First-principles data

When an O atom (bonded to 3 In and 1 Ga; to 2 In and 1 Ga without the defect; 2.95 Å from the defect) at interstitial H (charge -1; as a hydroxyl; nearest metals Ga at 2.5 Å, Ga at 2.5 Å, Ga at 2.5 Å, In at 2.5 Å and Ga at 3.1 Å) in a-InGaO (In:Ga = 1:1) is calculated with LAK on r2SCAN geometries (remark: such values missed their lab check; a learned potential made the glass; metals trap two of the electrons, and in HSE06 such forms are almost never as stable as charge +1; includes a lasting rearrangement of the glass), the ¹⁷O quadrupole coupling C_Q (eQV_zz/h) is 3.51 MHz.

When an O atom (bonded to 2 Ga and 2 Zn; 3.10 Å from the defect) at an O vacancy holding two H (charge +2; as one H on metal and a hydroxyl; the missing O was bonded to 1 In, 1 Ga and 1 Zn; nearest metals In at 2.0 Å, Ga at 2.0 Å, Zn at 2.5 Å, Zn at 2.9 Å and Ga at 2.9 Å) in amorphous InGaZnO4 (cooled at 3 K/ps) is calculated with LAK on r2SCAN geometries (remark: such values missed their lab check; a learned potential made the glass), the ¹⁷O quadrupole coupling C_Q (eQV_zz/h) is 3.00 MHz.

We ran LAK on r2SCAN geometries on an O atom (bonded to 2 In and 1 Zn at 1.89 to 2.06 Å) in amorphous In-Ga-Zn-O (In:Ga:Zn = 2:2:1) (defect-free quenched configuration #6) (remark: such values missed their lab check; a learned potential made the glass) and found that its ¹⁷O quadrupole coupling C_Q (eQV_zz/h) is 5.06 MHz.

We ran LAK on r2SCAN geometries on an O atom (bonded to 3 In and 1 Ga; 3.90 Å from the defect) at interstitial H (charge -1; as H on metal; nearest metals In at 1.8 Å, Ga at 2.6 Å, Zn at 2.7 Å, Zn at 2.7 Å and In at 2.7 Å) in amorphous In-Ga-Zn-O (In:Ga:Zn = 2:1:1) (remark: such values missed their lab check; a learned potential made the glass; usually not the lowest form at this charge; includes a lasting rearrangement of the glass) and found that its ¹⁷O quadrupole coupling C_Q (eQV_zz/h) is 2.42 MHz.

We ran HSE06 on r2SCAN geometries on an O atom (bonded to 2 In, 1 Ga and 1 Zn; 2.45 Å from the defect) at an O vacancy holding one H (charge +1; as H on metal; the missing O was bonded to 1 In, 1 Ga and 2 Zn; nearest metals Zn at 1.6 Å, In at 2.0 Å, Ga at 2.5 Å, Zn at 3.1 Å and Zn at 3.3 Å) in amorphous In-Ga-Zn oxide (In:Ga:Zn = 1:1:2) (remark: such values missed their lab check; a learned potential made the glass; includes a lasting rearrangement of the glass) and found that its ¹⁷O quadrupole coupling C_Q (eQV_zz/h) is -3.04 MHz.

We ran r2SCAN on an O atom (of a hydroxyl; neighbours Ga at 1.89 Å (which has 4 O), Ga at 2.19 Å (5 O); H at 0.999 Å; 1.0 Å from the defect) at an O vacancy holding two H (charge +2; as one H on metal and a hydroxyl; the missing O was bonded to 1 In, 2 Ga and 1 Zn; nearest metals Ga at 1.7 Å, Ga at 2.2 Å, In at 2.4 Å, Zn at 2.5 Å and Zn at 3.6 Å) in amorphous In-Ga-Zn-O (In:Ga:Zn = 1:2:1) (remark: such values missed their lab check; a learned potential made the glass) and found that its ¹⁷O quadrupole coupling C_Q (eQV_zz/h) is 5.33 MHz and its quadrupolar asymmetry is 0.52.

We ran r2SCAN on an O atom (bonded to 3 Ga; 2.44 Å from the defect) at an O vacancy holding one H (charge -1; as H on metal; the missing O was bonded to 4 Ga; nearest metals Ga at 1.9 Å, Ga at 2.1 Å, Ga at 2.2 Å, Ga at 2.3 Å and Ga at 3.2 Å) in amorphous Ga2O3 (a-Ga2O3) (remark: such values missed their lab check; a learned potential made the glass; metals trap two of the electrons, and in HSE06 such forms are almost never as stable as charge +1) and found that its ¹⁷O quadrupole coupling C_Q (eQV_zz/h) is -4.05 MHz and its quadrupolar asymmetry is 0.87.

When an O atom (bonded to 3 In and 1 Zn at 1.95 to 2.25 Å) in amorphous In-Ga-Zn oxide (In:Ga:Zn = 3:1:2) (defect-free, quenched sample 2) is calculated with r2SCAN (remark: such values missed their lab check; a learned potential made the glass), the ¹⁷O quadrupole coupling C_Q (eQV_zz/h) is -1.85 MHz and the quadrupolar asymmetry is 0.58.

We ran LAK on r2SCAN geometries on an O atom (bonded to 4 In; 3.50 Å from the defect) at interstitial H (charge +1; as a hydroxyl; nearest metals In at 2.7 Å, In at 2.7 Å, In at 2.7 Å, In at 2.8 Å and In at 2.9 Å) in amorphous In2O3 (a-In2O3) (remark: such values missed their lab check; a learned potential made the glass) and found that its ¹⁷O quadrupole coupling C_Q (eQV_zz/h) is 3.50 MHz.

When an O atom (bonded to 2 In and 1 Zn; 3.03 Å from the defect) at an O vacancy (charge 0; the missing O was bonded to 1 In, 1 Ga and 1 Zn; nearest metals Ga at 1.6 Å, Zn at 1.7 Å, In at 2.3 Å, In at 3.0 Å and Zn at 3.1 Å) in amorphous In-Ga-Zn-O (In:Ga:Zn = 4:2:3) is calculated with HSE06 on r2SCAN geometries (remark: such values missed their lab check; a learned potential made the glass), the ¹⁷O quadrupole coupling C_Q (eQV_zz/h) is 5.39 MHz.